- RuCoSi2 (ruthenium cobalt silicide) (No. 4): DFT-PBEsol mean distance from the Co site to its 13 nearest neighbours 2.599 Å
- CoNiSi2 (cobalt nickel silicide) (No. 4): DFT-PBEsol mean distance from the Co site to its 13 nearest neighbours 2.531 Å